DFT results

Within r2SCAN meta-GGA, Ru_Al at the Σ3 (112)[1$\bar{1}$0] STGB in CsCl-type RuAl (substituting for Al 1.4 Å from the boundary plane, one antisite atom per 0.87 nm²) (remark: not checked against measurements; the host has moments that may be an artifact) is found to have a segregation energy from a substitutional site in bulk RuAl (negative if bound) of -0.12 eV.